DFT results

wurtzite AlN (P63mc), Sc-Zr pair (Sc_{Al}–Zr_{Al}), in its lowest form at each charge by hybrid DFT (HSE06) (remark: not checked against measurements) -> V_rel (q = -1, E_F = VBM) 17.3 Å^3, relaxation volume for q = -1, E_F at the CBM 10.3 Å^3, sensitivity of the defect formation energy to biaxial tensile strain in the (001) plane, charge state -1, electron chemical potential at the VBM -610 meV/%, lowest slope of formation energy vs. tensile strain among defect orientations, uniaxial stress along [100], charge -1, Fermi level at the valence band maximum -220 meV/%, max. dE_f/dε over orientations (uniaxial stress ∥ [100], tensile ε > 0, q = -1, E_F = E_VBM) -215 meV/%
bare zinc-blende ZnS(110), Mo atom (bonded to 2 O and 2 Cl, and to S of the surface) of intact adsorbed MoO2Cl2, coverage 0.82 per nm² by HSE06 ΔSCF on r2SCAN+rVV10 geometries (remark: its lab check passed, but had no case like this; its calibration, in a metal, may not carry over; less sure, as electrons probably drifted into a level that the hole pulls down; functionals disagree widely; less sure for a transition metal in a compound) -> Mo 3d5/2 core ionization energy (relative to the vacuum level of the surface with no adsorbate, calibrated using one experimental peak) 238.30 eV
Si0.5Ge0.5(100)-(2×1), with one Cl on each dimer atom, etch step Cl2(g) → Cl (held as an anion, near the surface but with no covalent bond to it) + Cl (on the site's neighbour Ge and the site's own Si), with the surface's Ge-Si (the named bond) parted (the first reaction of Cl2 near the Si-Ge dimer bond of (*Ge)2(*GeCl)SiCl), near the site: one Ge that starts bonded to Cl at 2.16, Si at 2.40, Si at 2.41 and Si at 2.46 Å, 1.22 nm² cell by rev-vdW-DF2//r2SCAN+rVV10 (remark: r2SCAN+rVV10 missed its lab check on barriers; another bond may react more easily; one random arrangement of the alloy) -> activation energy from the adsorbed state 0.43 eV, TS energy relative to isolated reactants 0.22 eV, backward barrier 0.50 eV, overall forward barrier (maximum energy rise between any two states in reaction order) 0.43 eV
α-cristobalite SiO2(101) with 4.9 single silanols per nm², reaction O-Zr(NEtMe)3* + H2 → O-ZrH(NEtMe)2* + HNEtMe (co-reactant's ligand exchange; following O-H* + Zr(NEtMe)4 → O-Zr(NEtMe)3* + HNEtMe; the grafted Zr is bonded to one O and one OH of the surface), 1.63 nm² cell by r2SCAN+rVV10 -> vacuum-referenced highest occupied level of the reacted slab once any volatile product has desorbed -5.19 eV, vacuum-aligned lowest empty level of the slab after reaction and purge of any gaseous product -1.18 eV, Δμ_⊥ per cell after the step vs. the surface before it (positive outward, any gas product removed) -0.02 e Å
clean CoSi2(111) (Si-Co-Si trilayer at the surface) after uptake of 3.6 Br/nm², reaction Br(g) → Br(surface), 1.10 nm² cell by r2SCAN+rVV10 (remark: not checked against measurements) -> average ΔE of reaction over the coverage range from zero to the present coverage -3.07 eV
initially clean α-Al2O3(0001) after substitution of O by 2 F (7.3 nm⁻²), recoil ejection of AlF from the surface, kick along the outward normal to the group AlF as a whole, which has 1 Al-O and 2 Al-F bonds to the surface and whose Al lies 0.88 Å below the highest atom, 1.37 nm² cell at 0 K, one trajectory after a recoil of 8.51 eV, the departing fragment being the kicked atoms with any ligands that hung on them, less any that have broken away by r2SCAN molecular dynamics -> maximum backward pull on the departing fragment 4.92 eV/Å, vertical rise of the escaping fragment at the force maximum 1.10 Å
(0001)-oriented β-Si3N4 with 6.0 NH2 and 6.0 NH surface species per nm², band of the Si-N stretch of NH2 bonded to Si (mixed with the motion of the slab's own bonds; one mode per cell) at the reacting site after the step N-HfCl3* + N2H4 → N-HfCl2(NHNH2)* + HCl (earlier: HfCl4 binds at N-H and loses Cl as HCl), 1.5 nm² cell by rev-vdW-DF2 (remark: not checked against measurements; the product may have lower forms) -> IR intensity per cell with the field normal to the surface 11 km/mol
bare GaN(10-10) surface, ordered monolayer of the carboxylic acid C13H10O2 (R-COOH → RCOO* + H*, R = biphenyl-4-yl, H* on a surface anion), 4.06 molecules per nm², 2 per cell by rev-vdW-DF2 (remark: not checked against measurements) -> energy change per molecule on reaction of the gas with the uncoated surface (negative if energy is released) -3.79 eV, area-normalized reaction energy with respect to the uncoated substrate and the vapor (negative values favorable) -15.4 eV/nm²
amorphous In-Ga oxide (In:Ga = 1:1), O atom (bonded to 2 In and 1 Ga at 1.83 to 2.11 Å), defect-free, quenched sample 7 by r2SCAN with semicore states (remark: such values missed their lab check; a learned potential made the glass) -> nuclear quadrupole coupling constant C_Q of ¹⁷O 3.72 MHz
F penetration into Ru(0001), the most weakly bound atom of an adsorbed layer of 5.2 F atoms/nm² (3 per cell), with the others left on the surface, from its most stable site on the surface to that 2.15 to 4.3 Å deep by r2SCAN+rVV10 + harmonic transition-state theory on rescaled rev-vdW-DF2 geometries and vibrations (remark: not checked against measurements; the saddle leads to a state with a displaced host atom; the saddle leads to a state with another adatom moved) -> log₁₀[k(200 °C)/s⁻¹] -73.0, log₁₀[k(300 °C)/s⁻¹] -58.2, log₁₀[k(400 °C)/s⁻¹] -47.9
BiSbTe3 (P2/m), Ag replacing Sb, an ordered alloy by DD-RSH-CAM + a hydrogenic model with r2SCAN's band mass (remark: an unsure finite-size correction; spin-orbit coupling matters here, and is left out; less sure for a partly filled d or f shell; this method missed its lab check) -> acceptor level (0/−) above E_v 0.00 eV, acceptor level (0/−) below E_c 0.47 eV, double acceptor level (−/2−) above E_v 0.00 eV, double acceptor level (−/2−) below E_c 0.47 eV
alpha-Sb2Te3, Au replacing Sb by r2SCAN+rVV10 -> gold Bader net charge at a total defect charge of -2 -0.27 e
amorphous In-Ga-O with In:Ga = 2:1, In atom (neighbours O at 2.11, 2.12, 2.17, 2.19, 2.21 and 2.25 Å; nearest metal In at 3.05 Å; 3.69 Å from the defect) at an O vacancy (charge +2; the missing O was bonded to 2 In and 2 Ga; nearest metals In at 1.8 Å, Ga at 2.1 Å, In at 2.2 Å, Ga at 2.6 Å and Ga at 3.4 Å) by LAK ΔSCF on r2SCAN geometries (remark: not checked against measurements; a learned potential made the glass; includes a lasting rearrangement of the glass; without the cell's charged background, about 0.2 eV higher per unit of positive charge) -> In 3d binding energy relative to the average for indium in the defect-free film -0.65 eV
Mg-Zr co-doped wurtzite GaN with 8.33% Mg and 8.33% Zr on the cation sites, (0001) film at 0% biaxial strain, one quasi-random Ga40Mg4Zr4N48 cell, uniform polarization reversal through the layered hexagonal structure by r2SCAN+rVV10 (remark: not checked against measurements) -> energy barrier for polarization reversal 434.2 meV per formula unit, energy of the switched state referenced to the as-built state, dopants staying on the same sites 3.0 meV per formula unit, half of the polarisation reversal 2P_s along the c-axis 126.0 μC cm⁻²
4H-SiC, Si antisite on the C site paired with vanadium replacing Si, 4H polytype, charge -1, spin 1, on the quasi-cubic site of C and the quasi-cubic site of Si, about C3v symmetry, nucleus: Si with 3 C at 1.88 to 1.89 Å and 1 Si at 2.17 Å, 3.78 Å from the atom with the most spin, mean of 3 alike by PBEsol on HSE06 geometries (remark: the isotropic part lacks core polarization) -> isotropic HFCC of ²⁹Si -14.2 MHz, ²⁹Si anisotropic hyperfine parameter b (with A∥ = a + 2b) -0.87 MHz
Br at the Σ5 (310)[001] symmetric tilt grain boundary in bcc Mo, one solute atom per 0.78 nm² by DFT (PBEsol) (remark: only its sign in r2SCAN was checked against measurements) -> Rice-Wang embrittlement energy per solute atom, signed negative for embrittlers and positive for cohesion enhancers, solute at its lowest-energy site on either fracture surface -4.56 eV
gaseous AuCl2, name: gold dichloride by PBE0-D3(BJ)//ωB97X-D3(BJ) -> EA_ad 4.24 eV
amorphous In-Ga-Zn oxide (In:Ga:Zn = 3:2:1), Ga atom (bonded to 4 O; 2.36 Å from the defect) at an O vacancy (charge +2; the missing O was bonded to 1 In and 2 Ga; nearest metals In at 2.3 Å, Ga at 2.3 Å, Ga at 2.4 Å, In at 2.9 Å and In at 3.4 Å) by DFT (r2SCAN) (remark: not checked against measurements; a learned potential made the glass; includes a lasting rearrangement of the glass; without the cell's charged background, about 0.2 eV higher per unit of positive charge; with the core hole its sign may differ) -> Ga 1s binding energy shift without final-state effects, relative to the Ga average in the defect-free film 0.35 eV, initial-state Ga 1s core-level binding energy shift relative to the same atom in the defect-free structure 0.01 eV
interstitial H atom in amorphous InGaSnZnO of composition In:Ga:Sn:Zn = 2:1:1:2, mean over sites, Fermi level at the conduction band minimum, against ½H2 by DFT (r2SCAN) (remark: a learned potential made the glass; not checked against measurements; some of its traps are shallow in r2SCAN, and may ionise in a larger cell) -> defect formation energy, q = -1 0.99 eV
C (Fd-3m), Y on C's site, charge -1 by HSE06 (partly with r2SCAN force constants) + T-matrix (remark: not checked against measurements; from a small supercell, whose images affect the defect strongly) -> lowest resonance frequency in phonon scattering from the phase shifts, including broad resonances 3.7 THz
Zn/Hf co-substituted AlN in the layered hexagonal phase, kept flat, with cation-site fractions of 16.7% and 16.7%, respectively, clamped to the wurtzite phase's (0001) plane at -2% biaxial strain, one quasi-random Al32Zn8Hf8N48 cell by HSE06 on r2SCAN+rVV10 geometries (remark: this method missed its lab check) -> calculated energy gap (counting any defect levels) 2.5 eV
single-layer NbOI2-type TaOBrI with Br up and I down, relaxed from a polar start by HSE06 on r2SCAN+rVV10 geometries (remark: not checked against measurements; it has no polar well) -> change in electrostatic potential from the vacuum below to the vacuum above -0.610 V
gas-phase reaction [AlMe2Et]2 → 2 AlMe2Et by a collision-limit estimate on ωB97M-V//PBE0-D3(BJ) (remark: not checked against measurements) -> log10 k_∞ (s⁻¹), upper bound, 200 °C 11.8
Mo3Si (Pm-3n), Cr3Si-type structure, in shear on (001) along [010], other stresses relaxed by DFT (r2SCAN) (remark: past the first instability in r2SCAN) -> bond distance r_Mo–Si (bond with the largest elongation, shear strain 31.5%) 3.299 Å, bond distance r_Mo–Si (bond with the largest elongation, shear strain 35%) 3.372 Å, bond distance r_Mo–Si (bond with the largest elongation, shear strain 38.5%) 3.438 Å, bond distance r_Mo–Si (bond with the largest elongation, shear strain 42%) 3.484 Å
amorphous multicomponent oxide with In, Ga and Zn cations in a mole ratio of 2:1:3, O atom (bonded to 1 In and 3 Zn; to 4 Zn without the defect; 2.72 Å from the defect) at interstitial H (charge +1; as a hydroxyl; nearest metals Zn at 2.4 Å, Ga at 2.4 Å, In at 2.4 Å, Zn at 2.6 Å and In at 2.7 Å) by DFT (r2SCAN) (remark: such values missed their lab check; a learned potential made the glass; includes a lasting rearrangement of the glass) -> nuclear quadrupole coupling constant C_Q of ¹⁷O -2.88 MHz, asymmetry parameter of the nuclear quadrupole interaction 0.10
second intermediate in the aqueous cleavage of the Zr-O bond of Zr(OH)3-OZr(OH)3 (a cluster model of ZrO2) by two HF, 3 further explicit waters, etchant at 1 mol/L, its parts already together, a path on which the metal first binds the new group; at this point: with the bond whole and a new group other than water on the metal by B3LYP-D4/C-PCM -> length of the new Zr-F bond 2.029 Å, angle subtended at the central atom by the added group and the leaving group 83 degrees
the reaction SiH3CH3* → CH3* + SiH3* on Ni/Si-terminated NiSi(111) precovered with 8.6 CO per nm², 1.16 nm² cell by r2SCAN+rVV10//rev-vdW-DF2 (remark: not checked against measurements; the surface itself rearranges; the layer rearranges into a higher form than its reference, and a lower one may exist) -> Δ_rE for separately adsorbed species -0.37 eV
CdSe (F-43m), cleavage on the (110) plane, cut between atomic planes 2.17 Å apart, with Cd and Se outermost on both sides by HSE06 on r2SCAN geometries (remark: not checked against measurements) -> relaxed W_sep (1×1 cell, total for the two surfaces) 0.636 J/m²
bare Ta(110) substrate, ordered monolayer of the thiol C11H24S (R-SH → RS* + ½ H2, R = undecyl), 4.35 molecules per nm², 1 per cell by optB88-vdW on rev-vdW-DF2 geometries (remark: not checked against measurements) -> energy change per molecule on reaction of the gas with the uncoated surface (negative if energy is released) -3.87 eV
V_O + 2 H near the m-HfO2(001)/a-SiO2 interface, 5.9 Å into the monoclinic HfO2 from interface 1 by TASK (remark: one site in one model; its depth differs with its charge; the same calculation in HSE06 missed its lab check) -> trap level E_t(+2/0) above E_V of monoclinic HfO2 3.58 eV, trap level E_t(0/-2) above E_V of monoclinic HfO2 4.96 eV
the reaction Si2H6* → SiH3SiH2* + H* on Co/Si-terminated CoSi(100) precovered with 3.2 Me-amd per nm², 1.56 nm² cell, Me-amd: N,N'-dimethylacetamidinate by harmonic transition-state theory on RPBE//rev-vdW-DF2 (remark: it may split as it lands; the layer has a lower arrangement that the search missed; the reactant is unbound in this method, so this means little) -> log10 k_f(200 °C) in s⁻¹ 12.1, log10 k_f(300 °C) in s⁻¹ 12.4, log10 k_f(400 °C) in s⁻¹ 12.5
HfZrO4 (Pc), Ag replacing Hf, polar orthorhombic phase, Hf and Zr in alternate (001) planes, charge 0, spin 1/2, about C1 symmetry, nucleus: O with 2 Zr at 2.09 to 2.10 Å, 1 O at 2.20 Å, 1 Ag at 2.53 Å and 1 Hf at 2.69 Å, with the most spin by r2SCAN on HSE06 geometries (remark: in a test radical the isotropic part was over 25% off the all-electron value) -> ¹⁷O isotropic hyperfine coupling constant -72.1 MHz, anisotropic part b of the ¹⁷O hyperfine interaction (A∥ = a_iso + 2b) -85.1 MHz